tungsten diarsenide (C2/m) / r2SCAN, intrinsic part, bands filled at 300 K / r2SCAN SHC 58 ħ/e S/cm / σ_SH (r2SCAN, spin ∥ spin current) 131 ħ/e S/cm
rhodium ditelluride (P-3m1) / LDA / shear modulus 28 GPa / E-modulus 74 GPa
Ba2IrNi2 (R-3m) / r2SCAN+rVV10 / crystal density 6.73 g/cm3 / decomposition energy ΔE_d (compound minus competing phases) 4 meV per atom / E_coh 4.51 eV atom⁻¹ / electronic density of states at the Fermi level N(E_F) 0.53 per eV per atom
AgAsP4Si3Zn (P1), temperature: 300, grain: 50 / Boltzmann equation in the hybrid HSE06 / average κ_L at 300 K (HSE06, BTE) 11.08 W/(m K) / lattice contribution to the thermal conductivity at 300 K, minimized over direction (Boltzmann equation, HSE06 hybrid functional) 10.37 W/(m K) / ratio of κ_L along the most conductive direction to that along the least conductive at 300 K (Boltzmann transport, HSE06) 1.12 / average phonon linewidth-to-frequency ratio at 300 K from the Boltzmann transport equation with HSE06 0.79 % / coherence fraction κ_C/κ_L at 300 K (HSE06, BTE) 0.72 % / HSE06 mean lattice thermal conductivity κ_lat at 300 K including boundary scattering in 50 nm grains 2.5 W/(m K)
MnO6Sr2Ti (Fm-3m) / r2SCAN+U / magnetization M 0.0 Bohr magnetons per atom
alpha-ThSi2-type lanthanum disilicide / r2SCAN, for the best-conducting or the mean polarisation (remark: above a zero of ε1 at 2.67 eV that is too damped to count) / lowest plasmon energy ħω_p (highest-conductivity or averaged polarization) 14.53 eV
AsHfNb (Pnma), spin-orbit: if heavy / Ziman's formula (on r2SCAN's electron-phonon coupling, with PBEsol's spin-orbit correction) / phonon-limited TCR at 300 K (r2SCAN, including any SOC correction) 0.366 % per K
Eu2FeH6 (Fm-3m) / r2SCAN / phonon mean free path at 50% cumulative lattice thermal conductivity at 300 K (BTE, r2SCAN) 112.1 nm / proportion of heat-carrying phonon scattering due to four-phonon interactions in an r2SCAN BTE calculation at 300 K 7.0 %
FeMnNi6 (P4/mmm) / r2SCAN / shear modulus 97 GPa / E-modulus 250 GPa
As2S3Si3 (Imm2) / r2SCAN+rVV10 / magnetization M 0.0 Bohr magnetons per atom
SSbSc (P2_1/m) / r2SCAN / calculated band gap 0.0 eV
K2MnV2O7 (C2/c), (010) surface / r2SCAN+rVV10 / E_surf 0.6 J/m^2
S5SeZr3 (Pnma), (001) slab / r2SCAN+rVV10 / E_surf 0.3 J/m^2
GeO6PbTi2 (R3) / r2SCAN / volume per atom 15 A^3/atom
Cu2LiMn6Te9 (Imm2) / r2SCAN / crystal density 5.04 g/cm3 / decomposition energy ΔE_d (compound minus competing phases) 71 meV per atom / E_coh 3.19 eV atom⁻¹ / electronic density of states at the Fermi level N(E_F) 0.36 per eV per atom
CsMo3S3 (P6_3/m) / r2SCAN / formation energy from the elements -1.0 eV atom⁻¹
Al4GaMo (P6_322), spin-orbit: if heavy / phonons alone in r2SCAN, at 300 K / phonon-limited electrical resistivity at 300 K 10.90 μΩ·cm / r2SCAN electron mean free path at 300 K, including any spin-orbit correction 25.2 nm
GaPt5Zn4 (Pmmm), (011) slab / r2SCAN / E_surf 1.3 J/m^2
C14 Os2Tm / r2SCAN / bulk resistivity at room temperature 81 μΩ·cm
Ac2HO2P (Cmcm) / r2SCAN+D4 / formation energy from the elements -2.5 eV atom⁻¹
As4Ga2MgSi (P222_1) / HSE06 / calculated band gap 1.3 eV
Rb3ScSe6Y2 (C2/m) / r2SCAN / crystal density 4.44 g/cm3 / decomposition energy ΔE_d (compound minus competing phases) 6 meV per atom / E_coh 4.44 eV atom⁻¹
K2ZnSnSe4 (I-42m) / r2SCAN / crystal density 4.36 g/cm3 / decomposition energy ΔE_d (compound minus competing phases) -1 meV per atom
ZnGeO3 (P1) / r2SCAN / formation energy from the elements -1.6 eV atom⁻¹